Calculated properties

r2SCAN+rVV10 gives a (1 1 2) slab of CS2 (carbon disulphide) (Cmce) a surface energy of 0.1 J/m2.